First-principles data

[PBEsol ΔSCF on r2SCAN+rVV10 geometries] α-cristobalite SiO2(101) with 4.9 single silanols per nm², surface O atom (bonded to Si, and to Hf of the adsorbate; 0.3 Å below the adsorbate-free surface's top heavy atom) beside the adsorbed product of the step O-H* + Hf(MeCp)2Me(OMe) → O-Hf(MeCp)Me(OMe)* + MeCpH, coverage 0.61 per nm² (remark: its lab check passed, but had no case like this; the product may have lower forms): O 1s XPS binding energy referred to the vacuum level of the surface before adsorption and calibrated to a single measured peak = 536.69 eV, O 1s binding energy shift relative to the substrate peak = -1.25 eV